LaNa₃Te₃ (R-3) | HSE06 | calculated band gap: 2.92 eV